Computed values

formula; symmetry; system; theory; remark; result
aqueous oxidation of the Si-Si bond of SiH3-SiH3 (a cluster model of silicon) by H2O2; -; 3 extra explicit H2O, [etchant] = 1 M, multistep oxidation pathway; LC-ωPBE-D3(BJ)/SMD//B3LYP-D4; this method missed its lab check; "Gibbs energy of the reactant complex relative to the separated reactants (25 °C) 27.8 kJ/mol; Gibbs energy of the first transition state relative to the separated reactants (Si-O forms and 2 H transfers, 25 °C) 105.8 kJ/mol; Gibbs energy of the intermediate relative to the separated reactants (adduct, 25 °C) 106.4 kJ/mol; Gibbs energy of the second transition state relative to the separated reactants (Si-O forms, Si-Si breaks, O-O breaks and H transfer, 25 °C) 157.5 kJ/mol; Gibbs energy of the product complex relative to the separated reactants (25 °C) -463.4 kJ/mol"
Si (silicon); Fd-3m, no. 227; Sb_Si at the ESF on the (111) plane, q = 0, including its carrier, as in heavily doped material; r2SCAN (VASP); -; "Bader charge of Sb (on the site nearest the fault plane) -0.4 e; shortest Sb-Si distance (on the site nearest the fault plane) 2.557 Å; displacement of Sb off its site (on the site nearest the fault plane) 0.00 Å; Bader charge of Sb (far from the fault) -0.4 e; shortest Sb-Si distance (far from the fault) 2.562 Å; displacement of Sb off its site (far from the fault) 0.00 Å"
reaction Ru(Me-amd)2(CO)2(g) + 7/2 CH3OH(g) → Ru(s) + 11/2 CO(g) + 2 N2(g) + 8 CH4(g); -; Me-amd: N,N'-dimethylacetamidinate; RPBE//rev-vdW-DF2; this method missed its lab check, putting depositions too far uphill; "electronic reaction energy -1.58 eV; reaction free energy with each gas at 1 bar (200 °C) -9.79 eV; reaction free energy with each gas at 1 bar (300 °C) -11.28 eV; reaction free energy with each gas at 1 bar (400 °C) -12.75 eV"
amorphous SiO2 with 4.1 OH/nm²; -; "tricarbonyl(trimethylenemethane)ruthenium adsorbed on a full inhibitor layer of benzotriazole (bound by benzotriazole + OH* → C6H4N3* + H2O; 2.1 per nm²), 1.45 nm² supercell"; transition-state theory on r2SCAN+rVV10; "not checked against measurements; one patch of a glass that a learned potential made; the slab has a lower form; with estimated vibrations"; "Arrhenius activation energy of molecular desorption (250 °C) 0.67 eV; log10 of the prefactor of molecular desorption in s⁻¹ (250 °C) 17.6; log10 of the rate constant of molecular desorption in s⁻¹ (150 °C) 9.5; log10 of the rate constant of molecular desorption in s⁻¹ (250 °C) 11.1; log10 of the rate constant of molecular desorption in s⁻¹ (350 °C) 12.1"
polar orthorhombic hafnia; Pca21, no. 29; Ca_Hf; r2SCAN meta-GGA; -; "Bader charge of the Ca atom (defect charge 0) 1.56 e; Bader charge of the Ca atom (defect charge -2) 1.58 e"
Si-terminated C54-TiSi2(111) with one outermost-layer Si atom replaced by N; -; N relaxes to an off-site position, axes chosen so that a < b < c; r2SCAN+rVV10 on rescaled rev-vdW-DF2 geometries; "the same calculation in rev-vdW-DF2 missed its lab check on pure metals; the clean surface is partly reconstructed; reference state: metastable, as a structure with a displaced host atom lies lower"; segregation energy (from the like site 4.4 Å deep, negative if this site is favored) -2.13 eV
unsupported 8-cation-layer (101) slab cleaved from ferroelectric o-Hf0.5Zr0.5O2 (Pca21); -; polarization along c, alternating Hf and Zr planes, 1 F⁻ adsorbed on the positive surface and as many O replaced by F on the negative surface per 37 Å² cell; r2SCAN+rVV10; not checked against measurements; "polar displacement in the film's middle as a share of the bulk's (along the bulk's direction) 110 %; polar displacement of the cations relative to the anions in the film's middle (in-plane magnitude) 0.221 Å; polar displacement of the cations relative to the anions in the film's middle (toward the positive face) 0.227 Å"
reaction Cu(dmap)2(g) + 2 Al(CH3CH(CH2)CH3)3(g) → CuAl2(s) + Hdmap(g) + CH3N(CH3)CH2C(CH3)O(g) + 6 CH3C(CH2)CH3(g) + 3 H2(g); -; Hdmap: 1-dimethylamino-2-propanol, dmap: 1-dimethylamino-2-propoxide; optB88-vdW//rev-vdW-DF2; this method missed its lab check, putting depositions too far uphill; "electronic reaction energy 3.48 eV; reaction free energy with each gas at 1 bar (200 °C) -3.40 eV; reaction free energy with each gas at 1 bar (300 °C) -4.64 eV; reaction free energy with each gas at 1 bar (400 °C) -5.88 eV"
asymmetric grain boundary in MnP-type NiSi with boundary planes (-1 0 1) and (0 0 -1) and a misorientation angle of 47°; -; -; r2SCAN + Landauer transport; "this method missed its lab check on pure metals' clean boundaries; may depend on the cell's size; may not be converged"; "specific resistance 2.36 fΩ m²; mean electron reflection probability (incident from the (-1 0 1) grain) 61.4 %; mean electron reflection probability (incident from the (0 0 -1) grain) 53.3 %; Landauer conductance per area 0.2429 ×10¹⁵ S/m²"
monoclinic zirconium dioxide; -; Sn_Zr, charge -2, atom: O with 2 Zr at 1.99 to 2.10 Å and 1 Sn at 2.17 Å, 2.2 Å from the defect; r2SCAN meta-GGA; -; "Bader charge of O (ground state) -1.29 e; change in the Bader charge of O (from the perfect crystal) 0.01 e"
Zn + La system (two neutral atoms in free space); -; lowest-lying state found, measured from the free-atom dissociation limit; scalar-relativistic Hartree-Fock; not checked against measurements; "interaction energy (0.7 Å apart) 778.6 eV; interaction energy (0.8 Å apart) 465.5 eV; interaction energy (0.9 Å apart) 281.9 eV; interaction energy (1 Å apart) 176.8 eV; interaction energy (1.1 Å apart) 115.4 eV; interaction energy (1.2 Å apart) 77.75 eV"
Cu (copper); Fm-3m, no. 225; interstitial hydrogen at an intrinsic stacking fault on the (111) plane; r2SCAN meta-GGA; -; "Bader charge of H (on the lowest site in the fault) -0.28 e; distance from H to its nearest atom (on the lowest site in the fault) 1.83 Å; Bader charge of H (far from the fault) -0.28 e; distance from H to its nearest atom (far from the fault) 1.827 Å; relaxation volume (far from the fault) 2.8 Å³"